Computed values

Q: What does DFT-r2SCAN give for La3Ni3Zn (Cmcm)?
A: The elastic shear modulus is 8 GPa and the tensile modulus is 22 GPa.